{"compound": "MgCdZnSe3(010)", "space_group": "Imm2", "system": "4.2 Å film", "method": "PBEsol+D3", "remark": "doubtful: it includes the strain energy of another functional's geometry", "surface energy [J/m²]": 0.55}
{"compound": "Li3PrSb2(10-10)", "space_group": "P-3m1", "system": "3.9 Å film", "method": "SevenNet-l3i5 (machine-learned potential)", "surface energy [J/m²]": 0.82}